Calculated properties

B2PAs [P-4m2], -3.6% uniaxial strain along [100]; r²SCAN; lattice constant c: 4.698 Å; density: 4.311 g/cm³; mean distance to the nearest neighbour: 1.974 Å; shortest distance from B to its first shell of neighbours: 1.946 Å; longest distance from B to its first shell of neighbours: 2.049 Å; mean transverse strain: 0.410 %
Sr2MnPbTe4 [P2/m], on the lattice of Sr2CaPbTe4; optPBE-vdW; net moment: 0.62 μB per atom
Pd6GeSi2 [P-62m]; SevenNet-0 (machine-learned potential) (remark: doubtful: it relaxed to a cell whose proportions differ from the given one's by over 8%); shear modulus (Hill average): 21.04 GPa; Young's modulus (Hill average): 60.42 GPa; elastic constant C11: 192.2 GPa; elastic constant C12: 165.8 GPa; elastic constant C13: 140.9 GPa; elastic constant C33: 162.3 GPa
TiNiB [Cmcm]; r²SCAN; electron-phonon coupling constant λ: 0.336; electrons' mean free path at 300 K: 6.329 nm
TiZrSnSe6 [R3]; rVV10; shear modulus (Hill average): 14.75 GPa; Young's modulus (Hill average): 38.90 GPa; elastic constant C11: 81.94 GPa; elastic constant C12: 33.03 GPa; elastic constant C13: 20.70 GPa; elastic constant C33: 37.90 GPa
ordered MgZr1.5Ti0.5O5 [Cm]; DD-r2SCANH; theoretical band gap: 6.26 eV
Cs2RuO2Cl4 [I4/mmm]; evGW@r2SCAN; theoretical band gap: 5.23 eV
Fe3Co4Ge [P4/mmm], at 8 GPa; r²SCAN; lowest optical phonon at the zone centre (negative if imaginary): 165.8 cm⁻¹
Sc2BiO2 [I4/mmm]; PBEsol; volume: 16.7 Å³ per atom
YTiN2 [R-3m]; AM05; volume: 11.5 Å³ per atom
RuCo2Ga [Fm-3m]; SOGGA; bulk modulus: 228 GPa
PbCO2Cl [C2/m]; r²SCAN; static permittivity: 31.7
La3RuZn2 [P4/mmm], -1.6% biaxial strain in the (001) plane; MACE-MPA-0 (machine-learned potential) (remark: without LO-TO splitting); top optical phonon: 110 cm⁻¹
Ir3Ga [P4/mmm]; PBEsol; lowest optical phonon at the zone centre (negative if imaginary): 88.85 cm⁻¹; resistivity from phonons at 300 K (in the basal plane): 12.84 μΩ cm; resistivity from phonons at 300 K (along c): 19.13 μΩ cm; electron-phonon coupling constant λ: 0.513; electrons' mean free path at 300 K: 5.594 nm
rutile SnO2 [P42/mnm]; HSE06; theoretical band gap: 2.79 eV [measured: band gap = 3.6 eV (tetragonal)]
TaTi5C3N3 [P4mm]; r²SCAN; energy of formation: -1.45 eV per atom